Relaxed structures from a DFT study of P on Ge's site next to S on Ge's site in Ge (Fd-3m); at the measured lattice

They can include metastable forms, forms that only their symmetry keeps from distorting, and reference structures, such as a clean host or a free molecule. Many lattices were held, and may come from another functional. Learned potentials proposed many of the starting structures, and made any amorphous part.

A supercell with the defect (62 Ge, 1 P and 1 S atoms, charge +1), relaxed in r2SCAN:
64
Lattice="-11.3141 0.0001 0 -0.0001 11.3155 0 0 0 -11.3156" pbc="T T T"
Ge -5.01 0.647 -10.674
Ge -10.647 0.768 -10.596
Ge -7.8 3.534 -10.613
Ge -4.89 6.325 -10.596
Ge -10.583 6.389 -10.574
Ge -7.801 9.171 -10.593
Ge -2.124 9.172 -10.613
P -2.073 3.585 -10.492
Ge -6.33 2.162 -9.235
Ge -0.684 2.256 -9.164
Ge -9.163 4.975 -9.177
Ge -3.401 4.974 -9.164
Ge -6.338 7.759 -9.205
Ge -0.683 7.81 -9.177
Ge -9.214 10.634 -9.205
Ge -3.496 10.642 -9.235
Ge -7.761 0.713 -7.814
Ge -2.105 0.754 -7.81
Ge -4.903 3.553 -7.81
Ge -7.75 6.376 -7.763
Ge -10.596 9.222 -7.763
Ge -4.944 9.211 -7.814
Ge -10.568 3.587 -7.735
Ge -2.071 6.404 -7.735
Ge -9.18 2.126 -6.376
Ge -3.54 2.118 -6.378
Ge -6.341 4.94 -6.372
Ge -9.192 7.78 -6.365
Ge -3.531 7.792 -6.376
Ge -6.38 10.592 -6.399
Ge -0.718 10.631 -6.372
Ge -0.673 4.985 -6.326
Ge -4.97 0.687 -4.996
Ge -7.802 3.542 -4.958
Ge -2.119 3.538 -4.976
Ge -7.785 9.187 -4.959
Ge -2.115 9.17 -4.958
Ge -10.626 0.714 -4.943
Ge -4.943 6.346 -4.943
Ge -10.586 6.386 -4.905
Ge -6.429 2.06 -3.601
Ge -6.381 7.752 -3.552
Ge -3.598 10.544 -3.601
Ge -9.221 10.592 -3.552
Ge -0.735 2.153 -3.521
Ge -9.205 4.94 -3.499
Ge -3.504 4.923 -3.521
Ge -0.717 7.767 -3.499
Ge -2.175 0.614 -2.23
Ge -5.043 3.482 -2.23
Ge -7.817 0.681 -2.135
Ge -10.649 3.54 -2.064
Ge -7.758 6.339 -2.105
Ge -2.117 6.323 -2.064
Ge -10.633 9.214 -2.105
Ge -4.976 9.155 -2.135
S -3.792 1.865 -1.022
Ge -9.201 2.114 -0.716
Ge -6.329 4.91 -0.677
Ge -9.196 7.776 -0.711
Ge -3.544 7.771 -0.716
Ge -6.423 10.55 -0.744
Ge -0.747 10.644 -0.677
Ge -0.721 4.937 -0.567

A supercell with the defect (62 Ge, 1 P and 1 S atoms, charge +1), relaxed in HSE06:
64
Lattice="-11.3141 0.0001 0 -0.0001 11.3155 0 0 0 -11.3156" pbc="T T T"
Ge -5.014 0.643 -10.676
Ge -10.649 0.77 -10.596
Ge -7.795 3.536 -10.611
Ge -4.887 6.323 -10.596
Ge -10.583 6.389 -10.574
Ge -7.801 9.171 -10.593
Ge -2.122 9.178 -10.611
P -2.075 3.583 -10.501
Ge -6.329 2.16 -9.233
Ge -0.689 2.261 -9.169
Ge -9.163 4.974 -9.178
Ge -3.396 4.968 -9.169
Ge -6.338 7.758 -9.207
Ge -0.684 7.809 -9.178
Ge -9.215 10.634 -9.207
Ge -3.497 10.643 -9.233
Ge -7.765 0.712 -7.813
Ge -2.106 0.757 -7.808
Ge -4.9 3.552 -7.808
Ge -7.753 6.375 -7.764
Ge -10.597 9.22 -7.764
Ge -4.945 9.207 -7.813
Ge -10.57 3.585 -7.737
Ge -2.072 6.403 -7.737
Ge -9.184 2.125 -6.374
Ge -3.536 2.121 -6.374
Ge -6.342 4.94 -6.374
Ge -9.191 7.781 -6.363
Ge -3.533 7.789 -6.374
Ge -6.379 10.594 -6.401
Ge -0.717 10.63 -6.374
Ge -0.674 4.984 -6.328
Ge -4.969 0.688 -4.999
Ge -7.802 3.541 -4.958
Ge -2.117 3.54 -4.972
Ge -7.783 9.189 -4.957
Ge -2.116 9.17 -4.958
Ge -10.626 0.712 -4.942
Ge -4.946 6.346 -4.942
Ge -10.588 6.384 -4.906
Ge -6.429 2.057 -3.602
Ge -6.378 7.754 -3.55
Ge -3.601 10.544 -3.602
Ge -9.218 10.594 -3.55
Ge -0.731 2.154 -3.521
Ge -9.204 4.941 -3.5
Ge -3.503 4.926 -3.521
Ge -0.717 7.768 -3.5
Ge -2.181 0.619 -2.23
Ge -5.038 3.477 -2.23
Ge -7.818 0.684 -2.131
Ge -10.648 3.541 -2.06
Ge -7.759 6.34 -2.107
Ge -2.116 6.324 -2.059
Ge -10.632 9.213 -2.107
Ge -4.973 9.154 -2.131
S -3.804 1.853 -1.026
Ge -9.198 2.118 -0.712
Ge -6.326 4.911 -0.681
Ge -9.196 7.776 -0.709
Ge -3.539 7.775 -0.712
Ge -6.426 10.547 -0.746
Ge -0.746 10.646 -0.681
Ge -0.72 4.938 -0.564

A supercell with the defect (62 Ge, 1 P and 1 S atoms, charge +1), relaxed in PBEsol:
64
Lattice="-11.3141 0.0001 0 -0.0001 11.3155 0 0 0 -11.3156" pbc="T T T"
Ge -4.994 0.663 -10.692
Ge -10.651 0.77 -10.598
Ge -7.797 3.536 -10.615
Ge -4.888 6.321 -10.598
Ge -10.587 6.385 -10.577
Ge -7.797 9.176 -10.59
Ge -2.122 9.176 -10.615
P -2.09 3.568 -10.473
Ge -6.326 2.16 -9.242
Ge -0.68 2.252 -9.153
Ge -9.167 4.97 -9.182
Ge -3.405 4.978 -9.153
Ge -6.339 7.754 -9.207
Ge -0.688 7.806 -9.182
Ge -9.218 10.634 -9.207
Ge -3.497 10.646 -9.242
Ge -7.764 0.713 -7.821
Ge -2.106 0.747 -7.805
Ge -4.91 3.551 -7.805
Ge -7.757 6.372 -7.766
Ge -10.6 9.215 -7.766
Ge -4.944 9.208 -7.821
Ge -10.568 3.591 -7.726
Ge -2.067 6.404 -7.726
Ge -9.175 2.127 -6.376
Ge -3.536 2.121 -6.379
Ge -6.349 4.94 -6.372
Ge -9.194 7.778 -6.364
Ge -3.531 7.797 -6.376
Ge -6.381 10.592 -6.41
Ge -0.718 10.623 -6.372
Ge -0.673 4.985 -6.316
Ge -4.971 0.686 -5.009
Ge -2.121 3.537 -4.971
Ge -7.783 9.189 -4.963
Ge -10.623 0.709 -4.949
Ge -7.803 3.541 -4.948
Ge -4.948 6.349 -4.949
Ge -10.586 6.386 -4.896
Ge -2.116 9.169 -4.948
Ge -6.428 2.048 -3.604
Ge -6.381 7.753 -3.555
Ge -3.609 10.545 -3.605
Ge -9.219 10.591 -3.555
Ge -0.732 2.144 -3.527
Ge -9.206 4.94 -3.491
Ge -3.513 4.926 -3.527
Ge -0.718 7.766 -3.491
Ge -2.184 0.612 -2.235
Ge -5.045 3.473 -2.235
Ge -7.822 0.681 -2.134
Ge -10.656 3.535 -2.061
Ge -7.757 6.34 -2.106
Ge -2.123 6.316 -2.061
Ge -4.976 9.15 -2.134
Ge -10.632 9.215 -2.106
S -3.723 1.934 -0.984
Ge -6.418 10.555 -0.752
Ge -9.199 2.117 -0.715
Ge -6.325 4.909 -0.687
Ge -9.193 7.779 -0.713
Ge -3.54 7.773 -0.715
Ge -0.749 10.647 -0.687
Ge -0.733 4.925 -0.563

A supercell with the defect (62 Ge, 1 P and 1 S atoms, charge +1), relaxed in RPBE:
64
Lattice="-11.3141 0.0001 0 -0.0001 11.3155 0 0 0 -11.3156" pbc="T T T"
Ge -4.999 0.658 -10.687
Ge -10.653 0.776 -10.594
Ge -7.795 3.537 -10.616
Ge -4.882 6.32 -10.594
Ge -10.59 6.382 -10.576
Ge -7.803 9.169 -10.589
Ge -2.121 9.178 -10.616
P -2.106 3.552 -10.492
Ge -6.322 2.165 -9.24
Ge -0.685 2.264 -9.158
Ge -9.162 4.973 -9.181
Ge -3.394 4.972 -9.158
Ge -6.337 7.753 -9.209
Ge -0.684 7.81 -9.181
Ge -9.219 10.636 -9.209
Ge -3.493 10.65 -9.24
Ge -7.761 0.716 -7.826
Ge -2.101 0.754 -7.806
Ge -4.904 3.556 -7.806
Ge -7.753 6.375 -7.764
Ge -10.597 9.22 -7.764
Ge -4.942 9.211 -7.826
Ge -10.567 3.596 -7.728
Ge -2.062 6.405 -7.728
Ge -9.18 2.121 -6.38
Ge -3.536 2.121 -6.378
Ge -6.348 4.938 -6.37
Ge -9.194 7.778 -6.363
Ge -3.536 7.792 -6.38
Ge -6.38 10.592 -6.413
Ge -0.72 10.625 -6.37
Ge -0.668 4.99 -6.311
Ge -4.971 0.687 -5.009
Ge -7.809 3.541 -4.953
Ge -2.118 3.539 -4.973
Ge -7.782 9.191 -4.963
Ge -2.116 9.164 -4.953
Ge -10.624 0.711 -4.947
Ge -4.946 6.348 -4.947
Ge -10.582 6.39 -4.889
Ge -6.433 2.048 -3.608
Ge -6.381 7.754 -3.554
Ge -3.61 10.54 -3.608
Ge -9.219 10.591 -3.554
Ge -0.73 2.15 -3.524
Ge -9.205 4.937 -3.486
Ge -3.508 4.928 -3.524
Ge -0.721 7.767 -3.486
Ge -2.18 0.613 -2.24
Ge -5.044 3.477 -2.24
Ge -7.821 0.68 -2.132
Ge -10.658 3.539 -2.055
Ge -7.753 6.338 -2.104
Ge -2.119 6.314 -2.055
Ge -10.634 9.219 -2.104
Ge -4.977 9.152 -2.132
S -3.751 1.906 -1.004
Ge -9.198 2.117 -0.714
Ge -6.319 4.909 -0.683
Ge -9.198 7.774 -0.715
Ge -3.541 7.774 -0.714
Ge -6.424 10.549 -0.746
Ge -0.748 10.654 -0.683
Ge -0.74 4.918 -0.551
